Task: estimate the r²SCAN result for NaRh2O4H (space group P-3m1).
Answer: formation enthalpy -1.16 eV atom⁻¹

Q: What does r²SCAN give for ScIn(PO4)2 (space group I-4m2)?
A: The formation enthalpy is -2.69 eV atom⁻¹.

Q: What does r²SCAN give for CuAl2Ge2As5 (space group Imm2)?
A: The formation enthalpy is -0.26 eV atom⁻¹.

Task: estimate the r²SCAN result for Sr2AsCl (space group C2/c).
Answer: formation enthalpy -1.98 eV atom⁻¹

Q: What does HSE06 give for AgCdI3 (space group Cc)?
A: The formation enthalpy is -0.60 eV atom⁻¹.

Task: estimate the r2SCAN+rVV10 result for Rb3TaO4 (space group Pnma).
Answer: formation enthalpy -2.41 eV atom⁻¹

Task: estimate the r²SCAN result for KTi2Ni3Bi3 (space group Imm2).
Answer: formation enthalpy -0.16 eV atom⁻¹

Q: What does r²SCAN give for SmTaC2 (space group R-3m)?
A: The formation enthalpy is -0.48 eV atom⁻¹.

Task: estimate the PBE result for L12 FeNi3 (space group Pm-3m).
Answer: formation enthalpy -0.09 eV atom⁻¹

Q: What does r²SCAN give for langasite-type Sr3Ga2Ge4O14?
A: The formation enthalpy is -2.34 eV atom⁻¹.

Q: What does r2SCAN+rVV10 give for Cs3RbAg4 (space group Im-3m)?
A: The formation enthalpy is 0.16 eV atom⁻¹.

Q: What does r2SCAN+rVV10 give for Cs4Sn7Sb12 (space group P-43n)?
A: The formation enthalpy is -0.18 eV atom⁻¹.